DFT results

r²SCAN predicts that CrIr5 (Cmmm) has a minimum Cr–Ir interatomic distance of 2.67 Å and a shortest Ir–Ir bond length of 2.67 Å.